DFT results

Q: What does r2SCAN meta-GGA give for Ga₄NiMn₃Lu₂ [C222, #21] (remark: not the ground state; doubtful)?
A: The formation energy from the elements is -0.41 eV atom⁻¹.

Task: estimate the r2SCAN meta-GGA result for GeSi3 [P-4m2].
Answer: calculated energy gap 0.69 eV

Task: estimate the PET-OMAD-S (machine-learned potential) result for Mg₃GeC₂N₆ [C2/m, #12].
Answer: atomic volume 11.7 Å³ per atom

Task: estimate the DFT (PBEsol) result for AuPd₃ [I4/mmm, #139] (-1.5% biaxial strain in the (100) plane) (remark: without LO-TO splitting).
Answer: highest Γ-point phonon frequency 218 cm^-1